Computed values

Formula & Symmetry & Theory & Energy separation between the two highest valence bands [eV] \\
\hline
C13H12N4O & P-1 & r2SCAN+rVV10 & 0.09 \\
tetragonal ordered Mg0.5Zn0.5S & P-4m2 & r2SCAN & 0.00 \\
NaHg2InBr4 & P1 & r2SCAN+rVV10 & 0.83 \\
monoclinic C7H8BrNO2 & P21/c & r2SCAN+rVV10 & 0.00 \\
trigonal RbNaTeCl6 & P312 & r2SCAN+rVV10 & 0.81 \\
monoclinic C12H14N8S2 & C2/c & r2SCAN+rVV10 & 0.00 \\
trigonal NaBaScF6 & P-31c & r2SCAN & 0.00 \\
C16H8S3 & Pmn21 & r2SCAN+rVV10 & 0.00 \\
AgAuH2F8 & C2/m & r2SCAN+rVV10 & 0.00 \\
cubic Th6IrCl15 & Im-3m & r2SCAN+rVV10 & 0.00 \\
tetragonal Cs2HgSiTe4 & I-42m & r2SCAN+rVV10 & 0.00 \\
cubic CaO (quicklime) & Pm-3m & r2SCAN & 1.94 \\
C9H15NO7 & Cc & r2SCAN+rVV10 & 0.00 \\
trigonal ordered NaSe0.75S0.25 & P3m1 & r2SCAN & 0.00 \\
hexagonal LuTa7O19 & P-6c2 & r2SCAN & 0.00 \\
magnesium metasilicate orthopyroxene & - & r2SCAN & 0.00 \\